DFT-r2SCAN predicts that SrB4O7 in Pmn21 has a highest thickness-shear piezoelectric coupling K² of 1.0 %, a maximum e_31,f of a clamped film of 0.65 C m⁻² and a maximum energy harvesting figure of merit of 5.1 GPa. r²SCAN and HSE06 predicts that α-CuNaPO4 has a highest thickness-shear piezoelectric coupling K² of 0.4 %, a maximum e_31,f of a clamped film of 0.14 C m⁻² and a maximum energy harvesting figure of merit of 0.28 GPa. DFT-r2SCAN predicts that BeCd3S4 in No. 121 has a highest thickness-shear piezoelectric coupling K² of 2.5 %, a maximum e_31,f of a clamped film of 0.27 C m⁻² and a maximum energy harvesting figure of merit of 0.9 GPa. DFT-r2SCAN predicts that RhSbTe in P213 has a highest thickness-shear piezoelectric coupling K² of 0.2 %, a maximum e_31,f of a clamped film of 0.23 C m⁻² and a maximum energy harvesting figure of merit of 0.21 GPa. r²SCAN+U and HSE06 gives ScTi2O5 in Cc a highest thickness-shear piezoelectric coupling K² of 0.8 %, a maximum e_31,f of a clamped film of 0.41 C m⁻² and a maximum energy harvesting figure of merit of 0.8 GPa. DFT-r2SCAN gives CdCu2SiTeSe3 in No. 8 a highest thickness-shear piezoelectric coupling K² of 0.6 %, a maximum e_31,f of a clamped film of 0.16 C m⁻² and a maximum energy harvesting figure of merit of 0.2 GPa. DFT-r2SCAN predicts that TiGaSbO6 in No. 102 has a highest thickness-shear piezoelectric coupling K² of 0.2 %, a maximum e_31,f of a clamped film of 0.35 C m⁻² and a maximum energy harvesting figure of merit of 0.66 GPa. DFT-r2SCAN predicts that ZrPbO4 in No. 109 has a highest thickness-shear piezoelectric coupling K² of 0.1 %, a maximum e_31,f of a clamped film of 0.16 C m⁻² and a maximum energy harvesting figure of merit of 0.12 GPa. r²SCAN and PBEsol+U gives Zr4YO9 in No. 1 a highest thickness-shear piezoelectric coupling K² of 8.4 %, a maximum e_31,f of a clamped film of 1.91 C m⁻² and a maximum energy harvesting figure of merit of 17.8 GPa. DFT-r2SCAN gives ordered Mg0.5Hg0.5S in No. 8 a highest thickness-shear piezoelectric coupling K² of 6.5 %, a maximum e_31,f of a clamped film of 0.54 C m⁻² and a maximum energy harvesting figure of merit of 2.6 GPa. DFT-r2SCAN predicts that ordered CdSn0.5Si0.5P2 in No. 82 has a highest thickness-shear piezoelectric coupling K² of 0.5 %, a maximum e_31,f of a clamped film of 0.17 C m⁻² and a maximum energy harvesting figure of merit of 0.2 GPa. DFT-r2SCAN gives TiCu4Se4 in No. 121 a highest thickness-shear piezoelectric coupling K² of 0.6 %, a maximum e_31,f of a clamped film of 0.14 C m⁻² and a maximum energy harvesting figure of merit of 0.21 GPa.